PBEsol run on ordered HfCuSn0.5Si0.5P (space group P-4m2) finished: computed band gap = 0.00 eV
HSE06 run on Cs2RbMnO4 (space group Imm2), (100) surface, 6.3 Å film finished: computed band gap = 2.61 eV
HSE06 run on AuTlS2 (space group P4/mbm), (100) surface, 3.7 Å film finished: computed band gap = 1.17 eV
r2SCAN run on ordered LaAs0.5Sb0.5, (110)-oriented film, around 9 Å thick, {100} surface in the parent cubic setting, substitutional Y on the outermost La sites finished: computed band gap = 0.00 eV
optB86b-vdW run on MnSn (space group P6/mmm), (10-11) facet, 4.2 Å slab finished: computed band gap = 0.00 eV
BEEF-vdW run on La3Ni3Ge2 (space group Cmcm), (010) facet, 10.3 Å slab finished: computed band gap = 0.00 eV
vdW-DF3-opt1 run on D024 ZrPd3 (space group P63/mmc), (0001) surface, 20.7 Å film finished: computed band gap = 0.00 eV
BLYP run on YTaN2 (space group R-3m) finished: computed band gap = 0.00 eV
r2SCAN run on CsHgTlCl6 (space group P312), (11-20) facet, 3.4 Å slab finished: computed band gap = 3.41 eV
r2SCAN+SOC run on LaPd2Sn2 (space group C2/m), (010) surface, 3.4 Å film finished: computed band gap = 0.00 eV
HSE12s run on IrCo4Al5 (space group P4/mmm) finished: computed band gap = 0.00 eV
HSE06 run on Sr5CaZn6 (space group Cmmm) finished: computed band gap = 0.00 eV
HSE06 run on Ag6Al (space group C2/m) finished: computed band gap = 0.00 eV
PBEsol run on TaW3, (010) film, about 9 Å thick ({110} on the underlying cubic axes), with Mo for the outermost Ta finished: computed band gap = 0.00 eV
r2SCAN run on Y2Sc2InN5 (space group C2) finished: computed band gap = 1.25 eV
HSE06 run on In2GaAsSb2 (space group I-4m2), (100) surface, 6.6 Å film finished: computed band gap = 0.61 eV
HISS run on Zr2TiSi2 (space group P4/mbm) finished: computed band gap = 0.00 eV
r2SCAN run on LaAgGa2Al (space group I-4m2), (100) surface, 8.5 Å film finished: computed band gap = 0.00 eV
LDA run on CaSn2Br6 (space group C2/m), atomically thin sheet, 3 layers thick finished: computed band gap = 2.28 eV
r2SCAN+D4 run on RaMg2S3 (space group Immm), (010) facet, 7.8 Å slab finished: computed band gap = 2.30 eV
HSE06 run on ordered Sn0.2Ge0.8S0.2Se0.8 (space group R3m), (11-20) facet, 5.9 Å slab finished: computed band gap = 1.29 eV
HSE06 run on ordered Ba0.5Sr0.25Ca0.25Se0.75S0.25 (space group Pm) finished: computed band gap = 2.85 eV
HISS run on Hf2Zr4GaSb2 (space group Amm2) finished: computed band gap = 0.00 eV
HSE06 run on Si4SeS3 (space group C2) finished: computed band gap = 0.78 eV